GGA-PBEsol predicts that Co4N (Pm-3m) has a total magnetic moment per atom of 1.23 Bohr magnetons per atom.

GGA-PBEsol gives Al4 Cu1 Ge2 La1 (R-3m, No. 166) a B_0 of 86 GPa.

r²SCAN predicts that Cd1 S3 Se1 Zn3 (R3m, No. 160) has a near-Fermi-level density of states (DOS, window half-width ≈ 0.2 eV) of 0.091 states/eV per atom.

HSE gives K2NiF4-type calcium orthogermanate an enthalpy of formation of -2.57 eV per atom.

r²SCAN predicts that Ba1 O6 Sr1 Zr2 (R3m, No. 160) (remark: without LO-TO splitting) has a highest optical phonon frequency at Γ of 828 1/cm.

SevenNet-0 (machine-learned potential) gives Co1 Cu1 Ni2 Pd4 (P4mm, No. 99) (+1% biaxial strain in the (001) plane) an E_strain of 0.615 meV/atom and an average in-plane normal stress (+ tensile, − compressive) of 0.708 GPa.

PET-OMAD-S (machine-learned potential) gives Co1 Mg1 Ni3 O8 (R-3m, No. 166) (-3% biaxial strain in the (11-20) plane) an E_strain of 11.85 meV/atom and an average in-plane normal stress (+ tensile, − compressive) of -6.756 GPa.

DFT-LDA predicts that C2 Si1 Sn1 Ti4 (P-6m2, No. 187) (-1% uniaxial strain along [11-20]) has a near-Fermi-level density of states (DOS, window half-width ≈ 0.2 eV) of 0.413 states/eV per atom.